## monoclinic (P21/c) ZrO2 with Ba on 6.25% of the cation sites and Ta on 12.5% of the cation sites, stress-free, one quasi-random Zr26Ta4Ba2O64 cell
r²SCAN+rVV10 results
effective coordination number (ECN) of Ta: 6.3
mean Ta bond length: 2.034 Å
effective coordination number (ECN) of Zr: 6.6
mean Zr bond length: 2.141 Å
effective coordination number (ECN) of Ba: 6.8
mean Ba bond length: 2.501 Å

## Hf0.5Zr0.5O2 (polar orthorhombic, No. 29) doped with Ca and Ta on 6.25% and 12.5% of the cation sites respectively, fully relaxed, single Hf13Zr13Ta4Ca2O64 SQS
r²SCAN+rVV10 results
effective coordination number (ECN) of Ta: 6.5
mean Ta bond length: 2.043 Å
effective coordination number (ECN) of Hf: 6.7
mean Hf bond length: 2.129 Å
effective coordination number (ECN) of Zr: 6.6
mean Zr bond length: 2.140 Å